Calculations on a nitrogen-on-boron substitution in GdRu3B2 in P6/mmm (1/12 substitution) with r2SCAN yield a substitution energy of 1.04 eV.
With MS0, we obtain for a titanium-on-tantalum substitution in Zr2TaMoC4 in P1 (1/4 substitution) (remark: doubtful: it includes the strain energy of another functional's geometry) a substitution energy of -0.74 eV.
With optB88-vdW, we obtain for a carbon-on-nitrogen substitution (3-fold site) in hexagonal W2N3 (1/24 substitution) (remark: doubtful: it includes the strain energy of another functional's geometry) a substitution energy of 2.44 eV.
Calculations on a platinum-on-palladium substitution in Ti3Pd in Pm-3n (1/8 substitution) with HSE06 yield a substitution energy of -1.35 eV.